Calculated properties

Compound	Case	Functional	Remark	Reaction energy of ligand uptake [eV]
(100) HfF4 surface	reaction Hf(N2H4)* + N2H4(g) → Hf(N2H4)2* at a top Hf atom (originally bonded to 6 F), 1.52 nm² cell	RPBE//r2SCAN+rVV10	not checked against measurements	-0.43
GaN(0001), with three Cl for every four top Ga atoms	reaction Ga* + Cl* + Hdmae(g) → Ga(dmae)* + HCl(g) (dmae = 2-dimethylaminoethoxide) at a top Ga atom (originally bonded to 3 N and 2 Cl), 1.05 nm² cell	rev-vdW-DF2//r2SCAN+rVV10	not checked against measurements; the polar slab has an unscreened field	0.15
fluorinated monoclinic ZrO2(-111), with 18.0 F per nm²	reaction ZrCl3* + F* + SiCl4(g) → ZrCl4* + SiFCl3(g) at a top Zr atom (originally bonded to 6 F; already out on the surface, 6.4 Å from its lattice site), in a rebuilt form of the surface, 1.33 nm² cell	HSE06-D3(BJ)//r2SCAN+rVV10	not checked against measurements; a state may be metastable; the surface has many rebuilt forms, and lower ones may exist; the surface is metastable, as it has a lower form	-0.07
pristine bixbyite In2O3(111) surface	reaction In(Me2amd)* + H(Me2amd)(g) → In(Me2amd)2* + H* (on O) (Me2amd = N,N'-dimethylacetamidinate) at a top In atom (originally bonded to 5 O), 1.78 nm² cell	HSE06-D3(BJ)//r2SCAN+rVV10	not checked against measurements; a state may be metastable	-0.13
amorphous SiO2 presenting 1.4 free OH per nm²	reaction Si(tfac)2* + Htfac(g) → Si(tfac)3* + H* (on O) (tfac = trifluoroacetylacetonate) at a top Si atom (originally bonded to 4 O), 1.45 nm² cell	RPBE//r2SCAN+rVV10	not checked against measurements; a state may be metastable; another Si also takes a fifth neighbour, which the equation doesn't show; crowded by its periodic images; one patch of a glass that a learned potential made; the site is in a strained three-membered ring; the surface is metastable, as it has a lower form	0.57
bare bixbyite Y2O3(111)	reaction Y(dmae)* + Hdmae(g) → Y(dmae)2* + H* (on O) (dmae = 2-dimethylaminoethoxide) at a top Y atom (originally bonded to 5 O), 1.94 nm² cell	RPBE//r2SCAN+rVV10	not checked against measurements; a state may be metastable	-0.69
alpha-AlF3 (01-12), 5-fold coordinated site	reaction Al(acnac)2* + F* + Hacnac(g) → Al(acnac)3* + HF(g) (acnac = 4-iminopent-2-en-2-olate) at a top Al atom (originally bonded to 5 F), 1.92 nm² cell	ωB97M-V//r2SCAN+rVV10	not checked against measurements; a state may be metastable	1.26
(001) SnF4 surface	reaction Sn(C2H5)2* + F* + C2H6(g) → Sn(C2H5)3* + HF(g) at a top Sn atom (originally bonded to 6 F), 1.65 nm² cell	rev-vdW-DF2//r2SCAN+rVV10	not checked against measurements; a state may be metastable	1.36
GaF3(01-12) plus one GaF3 unit	reaction Ga(NH3)* + NH3(g) → Ga(NH3)2* at the added Ga atom (originally bonded to 6 F), 2.01 nm² cell	ωB97M-V//r2SCAN+rVV10	not checked against measurements; a state may be metastable	-1.70
fluorinated α-Al2O3(0001) with 10.2 F/nm²	reaction Al* + F* + HCl(g) → AlCl* + HF(g) at a top Al atom (originally bonded to 3 F and 3 O), in a rebuilt form of the surface, 1.37 nm² cell	RPBE//r2SCAN+rVV10	not checked against measurements; the surface has many rebuilt forms, and lower ones may exist	0.09
YF3(010) plus one YF3 unit	reaction Y* + F* + Hhfac(g) → Y(hfac)* + HF(g) at the added Y atom (originally bonded to 6 F), 1.66 nm² cell	HSE06-D3(BJ)//r2SCAN+rVV10	not checked against measurements	-0.56
β-ZrF4(-111)	reaction Zr(HCOO)3* + F* + HCOOH(g) → Zr(HCOO)4* + HF(g) at a top Zr atom (originally bonded to 6 F), 1.80 nm² cell	RPBE//r2SCAN+rVV10	not checked against measurements; a state may be metastable	0.36